Computed values

| Crystal | Space group | Functional | Electron effective mass [electron masses] |
|---|---|---|---|
| InSbNb2O8 | #5 | r2SCAN | 1.02 |
| Cd4HgS4Se | R3m | N12 | 0.09 |